Computed values

## CCHCHC adsorbed on Mo(110)
rev-vdW-DF2 results
net QTAIM charge on the adsorbate: -1.84 e
ΔΦ upon adsorption (1 adsorbate per 1.12 nm²): -0.19 eV
maximum harmonic vibrational wavenumber of the adsorbate: 3028 cm^-1

## As3≡Ga• dangling bond near the HfO₂/GaAs(110) interface, 1.0 Å into the GaAs from interface 2, the lower (110) face of GaAs against HfO2, total charge 0, reaction: Ga• + HF → Ga-F + H
r2SCAN+rVV10 results
remark: one path at one site in one model; the released atom ends up bonded, not free; not checked against measurements
initial-state energy relative to the isolated neutral dangling bond and gas-phase HF: -0.09 eV
relative energy of the final state (zero: separated neutral dangling bond and HF gas molecule): -1.01 eV
ΔE_rxn (separated reactants → separated products): 0.34 eV